cleavage of iodine from surface-bound SiI$_2$OH, with SiIOH and I both staying adsorbed, on tetragonal WSi$_2$(112) terminated by silicon | harmonic transition-state theory on optB88-vdW//rev-vdW-DF2 (remark: the same calculation in rev-vdW-DF2 missed its lab check on barriers; the saddle has no imaginary mode on a rigid slab) | decadic logarithm of the forward rate coefficient in s⁻¹ at 200 °C 12.3 | decadic logarithm of the forward rate coefficient in s⁻¹ at 300 °C 12.3 | decadic logarithm of the forward rate coefficient in s⁻¹ at 400 °C 12.3 | log10 of the reverse rate coefficient in s⁻¹ per surface site at 300 °C, for unit coverages of the reacting species 9.0
SiF$_2$* → SiF* + F* on Ru/Si-terminated RuSi(110) with the CsCl structure | harmonic transition-state theory on RPBE//rev-vdW-DF2 (remark: no saddle, and the path may rise further) | decadic logarithm of the forward rate coefficient in s⁻¹ at 200 °C 3.2 | decadic logarithm of the forward rate coefficient in s⁻¹ at 300 °C 4.8 | decadic logarithm of the forward rate coefficient in s⁻¹ at 400 °C 6.0 | log10 of the reverse rate coefficient in s⁻¹ per surface site at 300 °C, for unit coverages of the reacting species 11.1 | log10 of the reaction probability per incident gas molecule at 300 °C 0.0
reaction H2O* + O* → 2 OH* on Ni/Si-terminated NiSi(010) (axes b < a < c) | harmonic transition-state theory on rev-vdW-DF2 (remark: this method missed its lab check on barriers) | log10 k$_{fwd}$ (s⁻¹ per site, unit coverages) at 200 °C 11.6 | log10 k$_{fwd}$ (s⁻¹ per site, unit coverages) at 300 °C 11.7 | log10 k$_{fwd}$ (s⁻¹ per site, unit coverages) at 400 °C 11.8 | log10 of the reverse rate coefficient in s⁻¹ per surface site at 300 °C, for unit coverages of the reacting species 6.1
reaction Zr(MeCp)* → Zr(cyclo[C(CH2)CHCHCHCH])* + H* on Si-terminated ZrSi2(021) (axes c < a < b) | harmonic transition-state theory on r2SCAN+rVV10//rev-vdW-DF2 (remark: the same calculation in rev-vdW-DF2 missed its lab check on barriers; the barrier may be too low, as DFT didn't follow the whole path) | decadic logarithm of the forward rate coefficient in s⁻¹ at 200 °C 0.3 | decadic logarithm of the forward rate coefficient in s⁻¹ at 300 °C 2.4 | decadic logarithm of the forward rate coefficient in s⁻¹ at 400 °C 3.9 | log10 of the reverse rate coefficient in s⁻¹ per surface site at 300 °C, for unit coverages of the reacting species 0.8
cyclo[CH(SiH)CHCHCHCH](a) → Cp(a) + SiH(a) step on a NiSi$_2$(111) slab with Si termination | harmonic transition-state theory on r2SCAN+rVV10//rev-vdW-DF2 (remark: the same calculation in rev-vdW-DF2 missed its lab check on barriers) | decadic logarithm of the forward rate coefficient in s⁻¹ at 200 °C 8.3 | decadic logarithm of the forward rate coefficient in s⁻¹ at 300 °C 9.3 | decadic logarithm of the forward rate coefficient in s⁻¹ at 400 °C 10.1 | log10 of the reverse rate coefficient in s⁻¹ per surface site at 300 °C, for unit coverages of the reacting species 10.3
loss of one H from SiHOC(CH$_3$)(CHC(CH$_3$)(O))* to form SiOC(CH$_3$)(CHC(CH$_3$)(O))* and H* on molybdenum (321) | harmonic transition-state theory on optB88-vdW//rev-vdW-DF2 (remark: the same calculation in rev-vdW-DF2 missed its lab check on barriers) | decadic logarithm of the forward rate coefficient in s⁻¹ at 200 °C 12.9 | decadic logarithm of the forward rate coefficient in s⁻¹ at 300 °C 13.0 | decadic logarithm of the forward rate coefficient in s⁻¹ at 400 °C 13.0 | log10 of the reverse rate coefficient in s⁻¹ per surface site at 300 °C, for unit coverages of the reacting species 6.9
the reaction SiI3CH2CHCH2* → SiI2CH2CHCH2* + I* on Si-terminated PtSi(011) (axes b < a < c) | harmonic transition-state theory on RPBE//rev-vdW-DF2 (remark: the barrier may be too low, as DFT didn't follow the whole path) | decadic logarithm of the forward rate coefficient in s⁻¹ at 200 °C 8.1 | decadic logarithm of the forward rate coefficient in s⁻¹ at 300 °C 8.9 | decadic logarithm of the forward rate coefficient in s⁻¹ at 400 °C 9.5 | log10 of the reverse rate coefficient in s⁻¹ per surface site at 300 °C, for unit coverages of the reacting species -2.0 | log10 of the reaction probability per incident gas molecule at 300 °C -6.8
CH$_3$CHCH(ads) → CH$_2$CHCH(ads) + H(ads) on Si-terminated TaSi$_2$(10$\bar{1}$2) | harmonic transition-state theory on RPBE//rev-vdW-DF2 | decadic logarithm of the forward rate coefficient in s⁻¹ at 200 °C -3.8 | decadic logarithm of the forward rate coefficient in s⁻¹ at 300 °C -1.0 | decadic logarithm of the forward rate coefficient in s⁻¹ at 400 °C 1.0 | log10 of the reverse rate coefficient in s⁻¹ per surface site at 300 °C, for unit coverages of the reacting species 1.0
reaction Al(N(CH3)2)3* + Ti(N(CH3)2)2Cl2* → Al(N(CH3)2)3Cl* + Ti(N(CH3)2)2Cl* on Al-terminated γ-TiAl(110) | harmonic transition-state theory on optB88-vdW//rev-vdW-DF2 (remark: the same calculation in rev-vdW-DF2 missed its lab check on barriers) | log10 k$_{fwd}$ (s⁻¹ per site, unit coverages) at 200 °C -2.7 | log10 k$_{fwd}$ (s⁻¹ per site, unit coverages) at 300 °C 0.1 | log10 k$_{fwd}$ (s⁻¹ per site, unit coverages) at 400 °C 2.0 | log10 of the reverse rate coefficient in s⁻¹ per surface site at 300 °C, for unit coverages of the reacting species 0.2
the reaction AlH3* + CoCl2* → AlH3Cl* + CoCl* on Al/Co-terminated CoAl(110) | harmonic transition-state theory on r2SCAN+rVV10//rev-vdW-DF2 (remark: the same calculation in rev-vdW-DF2 missed its lab check on barriers; the energy of spin polarization is rev-vdW-DF2's; the program warned about an electronic state; may be too high, as its change with spin is borrowed; only an estimate, as no saddle converged; the slab's lower magnetic state isn't used) | log10 k$_{fwd}$ (s⁻¹ per site, unit coverages) at 200 °C 10.3 | log10 k$_{fwd}$ (s⁻¹ per site, unit coverages) at 300 °C 10.7 | log10 k$_{fwd}$ (s⁻¹ per site, unit coverages) at 400 °C 10.9 | log10 of the reverse rate coefficient in s⁻¹ per surface site at 300 °C, for unit coverages of the reacting species 9.7
the reaction hfac* + O* → CF3C(O)CC(CF3)O* + OH* on Cu(111), hfac: hexafluoroacetylacetonate | harmonic transition-state theory on optB88-vdW//rev-vdW-DF2 (remark: the same calculation in rev-vdW-DF2 missed its lab check on barriers) | log10 k$_{fwd}$ (s⁻¹ per site, unit coverages) at 200 °C 5.6 | log10 k$_{fwd}$ (s⁻¹ per site, unit coverages) at 300 °C 6.7 | log10 k$_{fwd}$ (s⁻¹ per site, unit coverages) at 400 °C 7.6 | log10 of the reverse rate coefficient in s⁻¹ per surface site at 300 °C, for unit coverages of the reacting species 5.9
reaction Ir(acac)2* → Ir(CH3C(O)CHC(CH2)O)(acac)* + H* on Al/Ir-terminated IrAl(110), acac: acetylacetonate | harmonic transition-state theory on r2SCAN+rVV10//rev-vdW-DF2 (remark: the same calculation in rev-vdW-DF2 missed its lab check on barriers) | decadic logarithm of the forward rate coefficient in s⁻¹ at 200 °C 9.5 | decadic logarithm of the forward rate coefficient in s⁻¹ at 300 °C 10.0 | decadic logarithm of the forward rate coefficient in s⁻¹ at 400 °C 10.4 | log10 of the reverse rate coefficient in s⁻¹ per surface site at 300 °C, for unit coverages of the reacting species 1.6